First-principles data

LaScBr₄Cl₂ (space group Pm, #6), under uniaxial strain of +0.75% in the [001] direction by r2SCAN -> longest distance from La to its first shell of neighbours 3.575 Å, mean transverse strain -0.189 %
LaAu (space group Cmcm, #63), biaxially strained by +0.5% in the (001) plane by r2SCAN -> longest distance from La to its first shell of neighbours 3.262 Å, strain normal to the (001) plane -0.580 %
LaMnCo (space group Imma, #74), biaxially strained by -3% in the (001) plane by PBE -> longest distance from La to its first shell of neighbours 3.261 Å, strain normal to the (001) plane 3.908 %
RbLaCuO₃ (space group Imm2, #44), at a pressure of 2 GPa by PBEsol -> longest distance from La to its first shell of neighbours 2.710 Å, change in volume -1.944 %
La₂Ni₂Ga₃Al (space group Amm2, #38), biaxially strained by +3% in the (010) plane by PBEsol -> longest distance from La to its first shell of neighbours 3.536 Å, strain normal to the (010) plane -1.864 %
LaBi2 (space group Cmce), -2% biaxial strain in the (010) plane by PBEsol -> longest distance from La to its first shell of neighbours 3.493 Å, strain normal to the (010) plane 1.057 %
La-123 (LaBCO), biaxially strained by +2% in the (001) plane by r2SCAN -> longest distance from La to its first shell of neighbours 2.537 Å, strain normal to the (001) plane -1.542 %
CaLa₂TiO₆ (space group P2₁/c, #14), under uniaxial strain of -0.75% in the [010] direction by PBEsol -> longest distance from La to its first shell of neighbours 2.941 Å, mean transverse strain 0.254 %
YLaSiGeO₇ (space group P1, #1), biaxially strained by +2.4% in the (010) plane by PBEsol -> longest distance from La to its first shell of neighbours 2.557 Å, strain normal to the (010) plane -2.312 %
La₃NbO₇ (space group Cmcm, #63), under uniaxial strain of -3% in the [100] direction by PBE -> longest distance from La to its first shell of neighbours 2.737 Å, mean transverse strain 1.169 %
LaYC2I2 (space group Cm), +2.4% biaxial strain in the (001) plane by PBE+D3(BJ) -> longest distance from La to its first shell of neighbours 2.881 Å, strain normal to the (001) plane -1.551 %
LaBrCl₂ (space group Pm, #6), under uniaxial strain of -1.5% in the [100] direction by PBEsol -> longest distance from La to its first shell of neighbours 3.098 Å, mean transverse strain 0.393 %
La₂Ru₃Fe₃Si₄ (space group P2/m, #10), under uniaxial strain of -0.5% in the [010] direction by PBEsol -> longest distance from La to its first shell of neighbours 3.613 Å, mean transverse strain 0.189 %
CeLaZn₄ (space group Imm2, #44), biaxially strained by -1.5% in the (001) plane by PBEsol -> longest distance from La to its first shell of neighbours 3.930 Å, strain normal to the (001) plane 2.346 %
Ba₂LaSbO₆ (space group C2/m, #12), at a pressure of 3 GPa by PBEsol -> longest distance from La to its first shell of neighbours 2.329 Å, change in volume -2.210 %
LaZrNO2 (space group Pmma) by r2SCAN -> longest distance from La to its first shell of neighbours 2.412 Å
CaLaAuSi₃ (space group Amm2, #38), biaxially strained by -1.5% in the (001) plane by r2SCAN -> longest distance from La to its first shell of neighbours 3.311 Å, strain normal to the (001) plane 0.886 %
lanthanum pentaphosphide (space group P2₁/m, #11), biaxially strained by +1.5% in the (001) plane by PBEsol (remark: doubtful: this method may have relaxed the cell to another structure than the given one) -> longest distance from La to its first shell of neighbours 3.329 Å, strain normal to the (001) plane -0.650 %
La₂Ru₆InSi₃ (space group Pmm2, #25), +3% uniaxial deformation along [001], cell otherwise fixed by PBEsol (remark: doubtful) -> longest distance from La to its first shell of neighbours 4.006 Å
La₄Y₂O₉ (space group C2/m, #12), at a pressure of 5 GPa by PBEsol -> longest distance from La to its first shell of neighbours 2.753 Å, change in volume -3.708 %
La₄N₃F₃ (space group P2/m, #10), biaxially strained by -3% in the (001) plane by PBE -> longest distance from La to its first shell of neighbours 2.953 Å, strain normal to the (001) plane 4.126 %
Ba₂LaTaO₆ (space group Pmm2, #25) by PBEsol -> longest distance from La to its first shell of neighbours 2.429 Å
La₂Pd₂ZnSn (space group Pc, #7), biaxially strained by +1.2% in the (100) plane by PBEsol -> longest distance from La to its first shell of neighbours 3.978 Å, strain normal to the (100) plane -2.500 %